PET-OMat-S (machine-learned potential) run on BaSrCd4In2Ga2 (Amm2) finished: incompressibility = 38 GPa